Relaxed structures from a DFT study of the reaction O-H* + AlMe3 → O-AlMe2* + CH4 (first ligand exchange) on hydroxylated bixbyite Y2O3(111), with 3.1 bridging OH per nm²

They can include metastable forms and reference structures, such as a clean host or a free molecule. Learned potentials proposed many of the starting structures, and made any amorphous part.

A slab (AlC3H21O78Y48), relaxed in r2SCAN+rVV10 with the first 49 atoms held:
151
Lattice="14.9658 0 0 -7.4829 12.9608 0 0 0 27.5" pbc="T T F"
H -1.825 3.313 6.002
H 5.525 9.718 6.001
H -3.696 12.884 6
H 0.259 6.599 6.153
H -1.896 9.438 6.152
H 1.63 9.884 6.155
O -1.912 3.443 6.949
O 5.454 9.577 6.948
O -3.539 12.894 6.947
O 0.044 6.606 7.089
O -1.782 9.615 7.089
O 1.737 9.692 7.09
O 3.625 6.319 7.573
O -3.821 6.657 7.573
O 0.195 12.936 7.573
O 10.947 0.073 7.771
O 9.253 3.141 7.771
O 2.074 3.438 7.77
O 5.58 3.372 7.772
O 7.615 6.438 7.772
O 9.425 9.44 7.77
Y -1.958 5.545 8.085
Y 3.656 8.487 8.086
Y -1.699 11.879 8.085
Y 3.739 2.058 8.239
Y 7.326 2.067 8.162
Y 11.31 2.204 8.24
Y 9.509 5.306 8.162
Y 5.612 5.577 8.162
Y 7.398 8.688 8.24
Y 1.765 5.472 8.426
Y -0.001 8.637 8.361
Y -3.624 8.691 8.426
Y 1.857 11.748 8.427
Y 0.221 2.395 8.503
Y -5.519 11.567 8.505
Y 5.295 11.95 8.504
O 1.839 0.818 8.775
O 13.335 1.179 8.775
O 7.274 10.954 8.776
O 5.481 0.798 9.087
O 11.531 4.343 9.086
O -0.263 4.528 9.118
O 5.435 7.81 9.087
O 3.69 10.464 9.118
O -3.429 10.92 9.118
O -1.657 7.545 9.301
O 1.773 7.75 9.302
O -0.12 10.617 9.302
O 7.569 2.31 10.31
O 5.696 5.241 10.307
O 9.168 5.387 10.304
O 11.026 1.925 10.477
O 3.638 2.44 10.481
O 7.778 8.58 10.473
O 2.041 5.161 10.645
O -4.039 8.607 10.641
O 1.984 12.157 10.643
O 0.234 2.144 10.736
O -5.726 11.68 10.738
O 5.504 12.081 10.731
Y 2.1 0.942 11.106
Y 13.095 1.341 11.112
Y 7.252 10.662 11.111
Y 5.616 1.348 11.191
Y 10.994 4.189 11.188
Y 5.834 7.421 11.188
Y 0.006 4.323 11.327
Y -3.732 10.776 11.332
Y 3.732 10.798 11.321
Y 7.479 4.319 11.359
Y 9.131 1.222 11.485
Y 3.965 4.447 11.49
Y 1.867 7.305 11.545
Y 9.341 7.291 11.476
Y -2.108 7.669 11.531
Y 0.221 10.945 11.535
O -0.226 6.482 11.921
O 1.964 9.532 11.919
O -1.741 9.885 11.902
O 4.032 0.016 12.028
O 12.934 3.469 12.007
O 5.49 9.459 12
O 7.178 0.077 12.216
O 11.309 6.184 12.179
O 3.935 6.706 12.19
O 5.777 3.236 12.387
O 9.275 3.388 12.388
O 7.383 6.328 12.386
O 13.187 0.865 13.347
O 7.623 10.985 13.338
O 1.659 1.09 13.357
O 0.279 4.118 13.534
O 3.784 11.143 13.514
O 9.542 0.828 13.59
O 3.432 4.288 13.591
O 9.469 7.841 13.558
O -3.992 10.657 13.565
O 0.176 10.696 13.829
O 1.626 7.481 13.861
O -1.855 7.793 13.851
Y -1.758 3.156 14.217
Y -0.206 6.238 14.166
Y 2.176 9.689 14.17
Y 5.626 9.857 14.206
Y -1.928 9.951 14.157
Y -3.927 12.909 14.202
Y 7.478 12.95 14.296
Y 3.642 6.444 14.426
Y -3.762 6.569 14.432
Y 0.17 12.934 14.431
Y 9.365 3.068 14.541
Y 5.451 3.34 14.536
Y 7.634 6.578 14.539
Y 11.341 0.139 14.575
Y 1.952 3.089 14.582
Y 9.179 9.711 14.575
O 7.355 2.202 14.883
O -2.073 5.193 14.864
O 9.378 5.262 14.909
O 5.7 5.506 14.914
O 4.006 8.582 14.858
O 3.824 1.95 15.076
O 11.356 2.309 15.088
O 7.275 8.674 15.076
O -1.97 12.144 15.069
O -5.721 11.982 15.53
O -0.047 2.034 15.557
O 2.083 11.881 15.628
O 5.748 11.898 15.558
O 1.87 5.216 15.695
O -4.058 8.593 15.725
H -0.261 2.032 16.494
H -1.557 8.903 16.47
H -0.002 9.746 16.511
H 5.852 11.689 16.491
H -5.492 12.106 16.458
H 1.774 5.359 16.641
H -3.78 8.714 16.636
H 1.878 11.823 16.566
C -1.047 9.802 16.848
Al -1.748 11.736 16.807
H 7.777 0.626 16.989
H -4.161 11.081 17.633
C -0.295 12.881 17.588
H -3.941 12.85 17.66
C -3.444 11.886 17.837
H -1.006 9.624 17.931
H 0.42 12.287 18.172
H 6.684 0.572 18.312
H -3.247 11.847 18.914

A slab (AlC3H21O78Y48), relaxed in r2SCAN+rVV10 with the first 49 atoms held:
151
Lattice="14.9658 0 0 -7.4829 12.9608 0 0 0 27.5" pbc="T T F"
H -1.825 3.313 6.002
H 5.525 9.718 6.001
H -3.696 12.884 6
H 0.259 6.599 6.153
H -1.896 9.438 6.152
H 1.63 9.884 6.155
O -1.912 3.443 6.949
O 5.454 9.577 6.948
O -3.539 12.894 6.947
O 0.044 6.606 7.089
O -1.782 9.615 7.089
O 1.737 9.692 7.09
O 3.625 6.319 7.573
O -3.821 6.657 7.573
O 0.195 12.936 7.573
O 10.947 0.073 7.771
O 9.253 3.141 7.771
O 2.074 3.438 7.77
O 5.58 3.372 7.772
O 7.615 6.438 7.772
O 9.425 9.44 7.77
Y -1.958 5.545 8.085
Y 3.656 8.487 8.086
Y -1.699 11.879 8.085
Y 3.739 2.058 8.239
Y 7.326 2.067 8.162
Y 11.31 2.204 8.24
Y 9.509 5.306 8.162
Y 5.612 5.577 8.162
Y 7.398 8.688 8.24
Y 1.765 5.472 8.426
Y -0.001 8.637 8.361
Y -3.624 8.691 8.426
Y 1.857 11.748 8.427
Y 0.221 2.395 8.503
Y -5.519 11.567 8.505
Y 5.295 11.95 8.504
O 1.839 0.818 8.775
O 13.335 1.179 8.775
O 7.274 10.954 8.776
O 5.481 0.798 9.087
O 11.531 4.343 9.086
O -0.263 4.528 9.118
O 5.435 7.81 9.087
O 3.69 10.464 9.118
O -3.429 10.92 9.118
O -1.657 7.545 9.301
O 1.773 7.75 9.302
O -0.12 10.617 9.302
O 7.571 2.31 10.31
O 5.698 5.241 10.308
O 9.17 5.388 10.305
O 11.025 1.925 10.478
O 3.638 2.441 10.48
O 7.779 8.58 10.473
O 2.041 5.161 10.645
O -4.038 8.607 10.642
O 1.984 12.157 10.644
O 0.233 2.144 10.735
O -5.726 11.68 10.737
O 5.504 12.081 10.731
Y 2.1 0.943 11.104
Y 13.094 1.341 11.111
Y 7.252 10.662 11.11
Y 5.616 1.349 11.191
Y 10.995 4.189 11.188
Y 5.835 7.421 11.188
Y 0.006 4.323 11.326
Y -3.732 10.777 11.332
Y 3.731 10.798 11.321
Y 7.48 4.318 11.36
Y 9.131 1.221 11.489
Y 3.965 4.448 11.488
Y 1.868 7.306 11.545
Y 9.342 7.291 11.478
Y -2.106 7.671 11.532
Y 0.219 10.946 11.538
O -0.226 6.482 11.92
O 1.963 9.533 11.919
O -1.743 9.887 11.908
O 4.03 0.018 12.024
O 12.934 3.468 12.007
O 5.49 9.458 11.999
O 7.178 0.078 12.218
O 11.312 6.185 12.181
O 3.936 6.707 12.188
O 5.776 3.237 12.385
O 9.277 3.388 12.39
O 7.385 6.328 12.388
O 13.185 0.864 13.347
O 7.624 10.984 13.338
O 1.656 1.092 13.354
O 0.279 4.117 13.532
O 3.787 11.142 13.512
O 9.541 0.823 13.597
O 3.431 4.289 13.59
O 9.472 7.841 13.562
O -3.996 10.659 13.562
O 0.173 10.696 13.834
O 1.628 7.48 13.861
O -1.849 7.795 13.854
Y -1.758 3.156 14.217
Y -0.203 6.236 14.164
Y 2.176 9.691 14.171
Y 5.627 9.856 14.205
Y -1.934 9.953 14.165
Y -3.933 12.913 14.196
Y 7.477 12.95 14.294
Y 3.643 6.445 14.425
Y -3.757 6.571 14.432
Y 0.165 12.938 14.434
Y 9.365 3.068 14.543
Y 5.45 3.34 14.534
Y 7.636 6.577 14.54
Y 11.344 0.136 14.575
Y 1.951 3.09 14.581
Y 9.18 9.714 14.574
O 7.353 2.206 14.875
O -2.071 5.192 14.864
O 9.382 5.264 14.913
O 5.701 5.507 14.914
O 4.007 8.583 14.858
O 3.822 1.952 15.075
O 11.357 2.307 15.089
O 7.278 8.674 15.077
O -1.978 12.153 15.055
O -5.725 11.982 15.528
O -0.047 2.034 15.556
O 2.095 11.859 15.631
O 5.749 11.897 15.558
O 1.867 5.217 15.693
O -4.028 8.618 15.715
H -0.261 2.031 16.493
H -1.533 8.987 16.524
H 0.014 9.842 16.545
H 5.856 11.687 16.49
H -5.494 12.114 16.454
H 1.773 5.358 16.639
H -3.769 8.726 16.634
H 1.909 11.77 16.57
Al -1.763 11.804 16.807
C -1.027 9.892 16.895
H 8.008 0.415 17.032
C 7.108 0.077 17.558
H -3.971 12.915 17.626
H -4.165 11.141 17.661
H 6.597 1.003 17.844
C -3.46 11.964 17.834
H -0.975 9.717 17.978
H -0.006 12.588 18.49
H -3.258 11.966 18.911

A slab (AlC3H21O78Y48), relaxed in r2SCAN+rVV10 with the first 49 atoms held:
151
Lattice="14.9658 0 0 -7.4829 12.9608 0 0 0 27.5" pbc="T T F"
H -1.825 3.313 6.002
H 5.525 9.718 6.001
H -3.696 12.884 6
H 0.259 6.599 6.153
H -1.896 9.438 6.152
H 1.63 9.884 6.155
O -1.912 3.443 6.949
O 5.454 9.577 6.948
O -3.539 12.894 6.947
O 0.044 6.606 7.089
O -1.782 9.615 7.089
O 1.737 9.692 7.09
O 3.625 6.319 7.573
O -3.821 6.657 7.573
O 0.195 12.936 7.573
O 10.947 0.073 7.771
O 9.253 3.141 7.771
O 2.074 3.438 7.77
O 5.58 3.372 7.772
O 7.615 6.438 7.772
O 9.425 9.44 7.77
Y -1.958 5.545 8.085
Y 3.656 8.487 8.086
Y -1.699 11.879 8.085
Y 3.739 2.058 8.239
Y 7.326 2.067 8.162
Y 11.31 2.204 8.24
Y 9.509 5.306 8.162
Y 5.612 5.577 8.162
Y 7.398 8.688 8.24
Y 1.765 5.472 8.426
Y -0.001 8.637 8.361
Y -3.624 8.691 8.426
Y 1.857 11.748 8.427
Y 0.221 2.395 8.503
Y -5.519 11.567 8.505
Y 5.295 11.95 8.504
O 1.839 0.818 8.775
O 13.335 1.179 8.775
O 7.274 10.954 8.776
O 5.481 0.798 9.087
O 11.531 4.343 9.086
O -0.263 4.528 9.118
O 5.435 7.81 9.087
O 3.69 10.464 9.118
O -3.429 10.92 9.118
O -1.657 7.545 9.301
O 1.773 7.75 9.302
O -0.12 10.617 9.302
O 7.574 2.318 10.307
O 5.714 5.246 10.31
O 9.176 5.418 10.318
O 11.027 1.929 10.476
O 3.644 2.444 10.474
O 7.781 8.578 10.486
O 2.048 5.154 10.638
O 1.991 12.148 10.64
O 0.228 2.146 10.73
O -4.045 8.606 10.653
O -5.736 11.684 10.736
O 5.508 12.079 10.735
Y 2.105 0.947 11.109
Y 13.094 1.344 11.112
Y 7.261 10.661 11.115
Y 5.621 1.342 11.187
Y 10.992 4.195 11.19
Y 5.843 7.415 11.191
Y 0.009 4.318 11.321
Y -3.739 10.791 11.324
Y 3.728 10.804 11.311
Y 7.489 4.322 11.367
Y 9.132 1.214 11.486
Y 3.976 4.44 11.481
Y 1.878 7.291 11.53
Y 9.338 7.306 11.531
Y -2.098 7.685 11.534
Y 0.22 10.933 11.537
O -0.217 6.48 11.9
O 1.975 9.521 11.907
O -1.755 9.906 11.91
O 4.03 0.02 12
O 12.929 3.475 12.008
O 5.491 9.464 11.999
O 7.19 0.058 12.188
O 11.303 6.205 12.204
O 3.944 6.7 12.176
O 5.788 3.23 12.387
O 9.278 3.382 12.384
O 7.39 6.333 12.429
O 13.19 0.859 13.345
O 1.644 1.113 13.334
O 7.631 10.939 13.378
O 0.275 4.115 13.525
O -4.052 10.656 13.534
O 3.779 11.133 13.522
O 9.543 0.819 13.583
O 3.433 4.285 13.575
O 9.428 7.858 13.665
O -1.814 7.79 13.826
O 1.643 7.465 13.85
O 0.197 10.636 13.852
Y -0.194 6.232 14.143
Y 2.174 9.652 14.142
Y -1.754 3.152 14.216
Y 5.586 9.906 14.172
Y -1.973 10.002 14.161
Y -3.848 12.922 14.212
Y -7.471 12.957 14.287
Y 3.655 6.422 14.41
Y -3.712 6.578 14.424
Y 0.091 12.895 14.425
Y 9.365 3.028 14.534
Y 5.457 3.326 14.538
Y 11.329 0.146 14.583
Y 1.953 3.08 14.569
Y 7.673 6.519 14.601
Y 9.247 9.775 14.646
O 4.034 8.563 14.817
O 7.352 2.184 14.91
O -2.058 5.194 14.874
O 9.417 5.236 14.872
O 5.711 5.494 14.9
O -1.94 12.141 14.865
O 3.82 1.977 15.084
O 11.363 2.305 15.093
O 7.242 8.71 15.242
O 5.754 11.907 15.545
O -5.654 12.06 15.512
O -0.046 2.031 15.551
O -3.747 8.754 15.641
O 1.875 5.216 15.683
O 2.038 11.955 15.686
H -0.267 2.015 16.486
H 5.806 11.608 16.459
H -5.575 12.119 16.468
H 1.786 5.336 16.632
H -3.657 8.742 16.597
H 1.992 11.807 16.634
Al 7.243 8.688 17.046
H 4.719 9.43 17.122
H 8.606 6.359 17.206
H 6.864 6.058 17.251
H -5.211 9.997 17.265
C 7.643 6.781 17.528
C 8.746 9.898 17.685
C 5.562 9.431 17.822
H 8.366 10.914 17.845
H 5.672 10.447 18.227
H 7.686 6.747 18.623
H 5.239 8.819 18.673
H 8.924 9.495 18.692

A slab (AlC3H21O78Y48), relaxed in r2SCAN+rVV10 with the first 49 atoms held:
151
Lattice="14.9658 0 0 -7.4829 12.9608 0 0 0 27.5" pbc="T T F"
H -1.825 3.313 6.002
H 5.525 9.718 6.001
H -3.696 12.884 6
H 0.259 6.599 6.153
H -1.896 9.438 6.152
H 1.63 9.884 6.155
O -1.912 3.443 6.949
O 5.454 9.578 6.948
O -3.539 12.894 6.947
O 0.044 6.606 7.089
O -1.782 9.615 7.089
O 1.737 9.692 7.09
O 3.625 6.319 7.573
O -3.821 6.657 7.573
O 0.195 12.936 7.573
O 10.947 0.073 7.771
O 9.253 3.142 7.771
O 2.074 3.438 7.77
O 5.58 3.372 7.772
O 7.615 6.438 7.772
O 9.425 9.44 7.77
Y -1.958 5.546 8.085
Y 3.656 8.487 8.086
Y -1.699 11.879 8.085
Y 3.739 2.058 8.239
Y 7.326 2.067 8.162
Y 11.31 2.204 8.24
Y 9.509 5.306 8.162
Y 5.612 5.577 8.162
Y 7.398 8.688 8.24
Y 1.765 5.472 8.426
Y -0.001 8.637 8.362
Y -3.624 8.691 8.426
Y 1.857 11.748 8.427
Y 0.221 2.395 8.503
Y -5.519 11.567 8.505
Y 5.295 11.95 8.504
O 1.839 0.818 8.775
O 13.334 1.179 8.775
O 7.274 10.954 8.776
O 5.481 0.798 9.087
O 11.531 4.343 9.086
O -0.264 4.528 9.118
O 5.435 7.81 9.087
O 3.69 10.464 9.118
O -3.429 10.92 9.118
O -1.657 7.545 9.301
O 1.773 7.75 9.302
O -0.12 10.617 9.302
O 7.569 2.31 10.309
O 5.696 5.241 10.307
O 9.168 5.386 10.303
O 11.026 1.925 10.477
O 3.638 2.44 10.481
O 7.778 8.58 10.473
O 2.041 5.161 10.645
O -4.039 8.607 10.642
O 1.984 12.157 10.642
O 0.234 2.144 10.736
O -5.726 11.68 10.738
O 5.504 12.081 10.731
Y 2.1 0.942 11.106
Y 13.094 1.342 11.111
Y 7.252 10.662 11.111
Y 5.615 1.348 11.191
Y 10.994 4.189 11.187
Y 5.833 7.421 11.188
Y 0.006 4.323 11.327
Y -3.733 10.776 11.333
Y 3.732 10.798 11.321
Y 7.479 4.319 11.359
Y 9.131 1.222 11.484
Y 3.965 4.447 11.489
Y 1.867 7.305 11.545
Y 9.341 7.29 11.475
Y -2.109 7.67 11.532
Y 0.222 10.946 11.534
O -0.227 6.483 11.922
O 1.965 9.532 11.918
O -1.74 9.886 11.903
O 4.032 0.016 12.028
O 12.934 3.469 12.006
O 5.489 9.459 11.999
O 7.179 0.078 12.215
O 11.309 6.184 12.179
O 3.934 6.706 12.189
O 5.777 3.235 12.387
O 9.275 3.388 12.388
O 7.382 6.327 12.386
O 13.187 0.865 13.347
O 7.622 10.985 13.338
O 1.659 1.09 13.357
O 0.279 4.119 13.534
O 3.785 11.143 13.514
O 9.543 0.829 13.59
O 3.431 4.288 13.591
O 9.468 7.841 13.556
O -3.99 10.655 13.568
O 0.178 10.698 13.828
O 1.626 7.482 13.861
O -1.856 7.795 13.854
Y -1.758 3.156 14.216
Y -0.207 6.239 14.165
Y 2.177 9.69 14.17
Y 5.626 9.857 14.205
Y -1.923 9.954 14.156
Y -3.929 12.909 14.202
Y 7.478 12.95 14.295
Y 3.642 6.444 14.425
Y -3.764 6.569 14.433
Y 0.171 12.936 14.43
Y 9.366 3.068 14.54
Y 5.45 3.34 14.536
Y 7.633 6.577 14.538
Y 11.342 0.139 14.575
Y 1.951 3.089 14.583
Y 9.178 9.709 14.575
O 7.355 2.203 14.881
O -2.073 5.193 14.863
O 9.378 5.262 14.909
O 5.7 5.506 14.915
O 4.006 8.582 14.857
O 3.824 1.95 15.076
O 11.356 2.31 15.089
O 7.274 8.673 15.075
O -1.969 12.148 15.066
O -5.722 11.981 15.529
O -0.047 2.034 15.557
O 2.084 11.88 15.627
O 5.747 11.898 15.558
O 1.868 5.217 15.695
O -4.076 8.581 15.734
H -0.262 2.032 16.494
H -1.598 8.915 16.496
H -0.03 9.735 16.481
H 5.851 11.69 16.491
H -5.494 12.108 16.457
H 1.771 5.361 16.64
H -3.799 8.705 16.645
H 1.877 11.823 16.565
C -1.063 9.81 16.85
Al -1.752 11.746 16.807
H 7.777 0.633 16.985
H -4.164 11.104 17.643
H -3.943 12.874 17.646
C -0.291 12.885 17.584
C -3.447 11.912 17.835
H -0.99 9.644 17.933
H 0.427 12.289 18.162
H 6.691 0.573 18.314
H -3.248 11.888 18.913

A slab (AlC2H17O78Y48), relaxed in r2SCAN+rVV10 with the first 49 atoms held:
146
Lattice="14.9658 0 0 -7.4829 12.9608 0 0 0 27.5" pbc="T T F"
H -1.825 3.313 6.002
H 5.525 9.718 6.001
H -3.696 12.884 6
H 0.259 6.599 6.153
H -1.896 9.438 6.152
H 1.63 9.884 6.155
O -1.912 3.443 6.949
O 5.454 9.577 6.948
O -3.539 12.894 6.947
O 0.044 6.606 7.089
O -1.782 9.615 7.089
O 1.737 9.692 7.09
O 3.625 6.319 7.573
O -3.821 6.657 7.573
O 0.195 12.936 7.573
O 10.947 0.073 7.771
O 9.253 3.141 7.771
O 2.074 3.438 7.77
O 5.58 3.372 7.772
O 7.615 6.438 7.772
O 9.425 9.44 7.77
Y -1.958 5.545 8.085
Y 3.656 8.487 8.086
Y -1.699 11.879 8.085
Y 3.739 2.058 8.239
Y 7.326 2.067 8.162
Y 11.31 2.204 8.24
Y 9.509 5.306 8.162
Y 5.612 5.577 8.162
Y 7.398 8.688 8.24
Y 1.765 5.472 8.426
Y -0.001 8.637 8.361
Y -3.624 8.691 8.426
Y 1.857 11.748 8.427
Y 0.221 2.395 8.503
Y -5.519 11.567 8.505
Y 5.295 11.95 8.504
O 1.839 0.818 8.775
O 13.335 1.179 8.775
O 7.274 10.954 8.776
O 5.481 0.798 9.087
O 11.531 4.343 9.086
O -0.263 4.528 9.118
O 5.435 7.81 9.087
O 3.69 10.464 9.118
O -3.429 10.92 9.118
O -1.657 7.545 9.301
O 1.773 7.75 9.302
O -0.12 10.617 9.302
O 7.565 2.312 10.314
O 5.68 5.236 10.317
O 9.167 5.388 10.307
O 11.027 1.927 10.482
O 3.641 2.457 10.492
O 7.783 8.582 10.471
O -4.048 8.606 10.629
O 1.989 12.137 10.649
O 0.238 2.156 10.737
O 2.051 5.163 10.658
O -5.736 11.676 10.722
O 5.5 12.077 10.731
Y 2.106 0.929 11.092
Y 13.093 1.344 11.122
Y 7.252 10.671 11.116
Y 5.614 1.343 11.193
Y 11.001 4.183 11.198
Y 5.867 7.433 11.17
Y 0.002 4.318 11.335
Y -3.743 10.791 11.315
Y 3.735 10.792 11.327
Y 7.481 4.316 11.361
Y 9.13 1.209 11.494
Y 3.966 4.441 11.529
Y 1.872 7.288 11.533
Y 9.345 7.291 11.484
Y -2.132 7.702 11.509
Y 0.225 10.928 11.545
O -0.228 6.522 11.88
O 1.975 9.489 11.95
O -1.755 9.912 11.897
O 4.034 0.004 11.98
O 12.952 3.474 12.023
O 5.494 9.458 12.005
O 7.183 0.055 12.191
O 11.307 6.193 12.173
O 3.966 6.733 12.163
O 5.762 3.244 12.408
O 9.269 3.388 12.39
O 7.39 6.331 12.389
O 13.154 0.847 13.331
O 1.66 1.051 13.299
O 7.618 10.98 13.342
O -4.05 10.645 13.513
O 3.764 11.14 13.522
O 9.52 0.822 13.592
O 0.318 4.205 13.565
O 9.472 7.848 13.577
O 3.401 4.381 13.698
O -1.882 7.822 13.811
O 0.191 10.628 13.852
O 1.671 7.364 13.99
Y -0.298 6.299 14.079
Y -1.986 10.017 14.146
Y 2.189 9.684 14.188
Y 5.657 9.903 14.211
Y -3.865 12.868 14.196
Y 14.947 0.028 14.316
Y -1.736 3.141 14.273
Y 3.818 6.532 14.326
Y -3.761 6.582 14.42
Y 0.079 12.899 14.427
Y 1.934 2.947 14.502
Y 9.356 3.053 14.545
Y 7.674 6.592 14.541
Y 11.32 0.152 14.572
Y 5.464 3.333 14.561
Y 9.174 9.746 14.575
O -2.087 5.215 14.833
O 7.346 2.187 14.929
O 9.396 5.266 14.916
O 5.752 5.521 14.924
O 4.042 8.625 14.871
O -1.946 12.131 14.868
O 3.858 1.935 14.993
O 11.342 2.316 15.073
O 7.283 8.684 15.088
O -0.077 1.994 15.445
O -5.689 11.981 15.536
O 5.73 11.901 15.557
O -3.897 8.726 15.684
O 2.026 11.911 15.677
H 5.857 11.756 16.499
H -5.649 12.238 16.464
H -3.759 8.744 16.635
H 1.967 11.796 16.63
O 1.568 3.66 16.686
Al 0.212 2.482 17.138
H 2.277 3.762 17.323
H -1.716 4.224 17.274
H 2.06 0.792 17.853
C -1.336 3.416 17.911
H 0.463 0.061 18.09
H 12.785 2.74 18.085
C 1.031 0.998 18.178
H -1.091 3.865 18.881
H 1.089 1.202 19.252

A slab (AlC2H17O78Y48), relaxed in r2SCAN+rVV10 with the first 49 atoms held:
146
Lattice="14.9658 0 0 -7.4829 12.9608 0 0 0 27.5" pbc="T T F"
H -1.825 3.313 6.002
H 5.525 9.718 6.001
H -3.696 12.884 6
H 0.259 6.599 6.153
H -1.896 9.438 6.152
H 1.63 9.884 6.155
O -1.912 3.443 6.949
O 5.454 9.577 6.948
O -3.539 12.894 6.947
O 0.044 6.606 7.089
O -1.782 9.615 7.089
O 1.737 9.692 7.09
O 3.625 6.319 7.573
O -3.821 6.657 7.573
O 0.195 12.936 7.573
O 10.947 0.073 7.771
O 9.253 3.141 7.771
O 2.074 3.438 7.77
O 5.58 3.372 7.772
O 7.615 6.438 7.772
O 9.425 9.44 7.77
Y -1.958 5.545 8.085
Y 3.656 8.487 8.086
Y -1.699 11.879 8.085
Y 3.739 2.058 8.239
Y 7.326 2.067 8.162
Y 11.31 2.204 8.24
Y 9.509 5.306 8.162
Y 5.612 5.577 8.162
Y 7.398 8.688 8.24
Y 1.765 5.472 8.426
Y -0.001 8.637 8.361
Y -3.624 8.691 8.426
Y 1.857 11.748 8.427
Y 0.221 2.395 8.503
Y -5.519 11.567 8.505
Y 5.295 11.95 8.504
O 1.839 0.818 8.775
O 13.335 1.179 8.775
O 7.274 10.954 8.776
O 5.481 0.798 9.087
O 11.531 4.343 9.086
O -0.263 4.528 9.118
O 5.435 7.81 9.087
O 3.69 10.464 9.118
O -3.429 10.92 9.118
O -1.657 7.545 9.301
O 1.773 7.75 9.302
O -0.12 10.617 9.302
O 7.566 2.312 10.314
O 5.681 5.236 10.317
O 9.167 5.388 10.307
O 11.027 1.926 10.482
O 3.641 2.457 10.492
O 7.784 8.582 10.471
O -4.048 8.606 10.629
O 1.988 12.137 10.649
O 0.238 2.156 10.737
O 2.052 5.163 10.657
O -5.736 11.677 10.722
O 5.5 12.077 10.731
Y 2.106 0.928 11.093
Y 13.093 1.344 11.122
Y 7.252 10.671 11.116
Y 5.614 1.343 11.193
Y 11.001 4.183 11.198
Y 5.867 7.433 11.17
Y 0.002 4.318 11.335
Y -3.743 10.791 11.315
Y 3.735 10.792 11.327
Y 7.481 4.316 11.361
Y 9.13 1.209 11.494
Y 3.966 4.441 11.528
Y 1.872 7.288 11.533
Y 9.345 7.291 11.484
Y -2.131 7.702 11.509
Y 0.224 10.928 11.545
O -0.228 6.523 11.88
O 1.975 9.49 11.95
O -1.755 9.912 11.897
O 4.034 0.004 11.98
O 12.952 3.474 12.023
O 5.494 9.458 12.005
O 7.183 0.055 12.191
O 11.307 6.193 12.173
O 3.966 6.733 12.162
O 5.763 3.244 12.408
O 9.269 3.388 12.39
O 7.39 6.331 12.389
O 13.154 0.848 13.332
O 1.66 1.051 13.299
O 7.617 10.981 13.343
O -4.05 10.645 13.513
O 3.764 11.141 13.521
O 9.52 0.822 13.593
O 0.319 4.205 13.563
O 9.472 7.848 13.577
O 3.402 4.382 13.697
O -1.881 7.822 13.811
O 0.191 10.628 13.851
O 1.671 7.365 13.99
Y -0.298 6.298 14.079
Y -1.988 10.017 14.147
Y 2.188 9.685 14.189
Y 5.657 9.904 14.211
Y -3.865 12.869 14.196
Y -0.018 0.029 14.317
Y -1.736 3.14 14.274
Y 3.818 6.533 14.326
Y -3.761 6.582 14.42
Y 0.079 12.899 14.427
Y 1.935 2.949 14.501
Y 9.356 3.053 14.545
Y 7.674 6.592 14.541
Y 11.32 0.152 14.572
Y 5.464 3.333 14.56
Y 9.174 9.746 14.575
O -2.087 5.215 14.833
O 7.346 2.188 14.928
O 9.396 5.267 14.915
O 5.752 5.521 14.924
O 4.042 8.626 14.871
O -1.946 12.131 14.868
O 3.858 1.935 14.992
O 11.342 2.316 15.073
O 7.283 8.684 15.088
O -0.076 1.996 15.447
O -5.69 11.98 15.536
O 5.729 11.901 15.558
O -3.894 8.727 15.682
O 2.026 11.909 15.676
H 5.853 11.754 16.5
H -5.647 12.236 16.465
H -3.757 8.745 16.633
H 1.966 11.794 16.629
O 1.566 3.67 16.682
Al 0.216 2.486 17.139
H 2.271 3.781 17.321
H -1.732 4.206 17.279
H 2.074 0.802 17.833
C -1.332 3.412 17.92
H 0.483 0.071 18.109
H 12.8 2.728 18.116
C 1.051 1.009 18.176
H -1.079 3.877 18.879
H 1.131 1.224 19.247
